Calculated properties

Li4Bi2O5 (P-1)
functional: DFT-r2SCAN
theoretical band gap: 2.95 eV

antiperovskite Mg3AsN
functional: TASK
theoretical band gap: 2.92 eV

BiIrS (P213)
functional: DFT-HSE06
theoretical Eg^dir: 1.77 eV

ilmenite-type NaNbO3 (R-3), (10-17) surface
functional: r²SCAN+rVV10
surface energy per unit area: 0.70 J/m²

CaGdO2 (R-3m)
functional: DFT-HSE06
theoretical band gap: 0.00 eV

TlBSe3 (Cc)
functional: an optimally tuned hybrid (PBE-based, with a spin-orbit correction)
theoretical direct–fundamental bandgap difference (optimally tuned hybrid functional): 0.53 eV

GeSbTe3 (R3m), (01-18) surface plane
functional: r²SCAN+rVV10
surface energy per unit area: 0.34 J/m²

BiSc3S6 (P21/m)
functional: DFT-HSE06
atomic volume: 20.9 Å3/atom